| compound | symmetry | system | functional | remark | overall energy of reaction per atom etched [eV] |
|---|---|---|---|---|---|
| GaF3(01-12) (5-fold-coordinated site) | - | reaction Ga* + 3 F* + pyridine(g) → Ga vacancy + GaF3(py)(g) (py = pyridine) at a top Ga atom (originally bonded to 5 F), 2.01 nm² cell | HSE06-D3(BJ)//r²SCAN+rVV10 | not checked against measurements | 2.46 |
| HfF4 (bulk) | C2/c | etch reaction HfF4(s) + 2 N2H4(g) → HfF4(N2H4)2(g) | RPBE//r²SCAN+rVV10 | only r2SCAN+rVV10 has a lab check's verdict | -0.84 |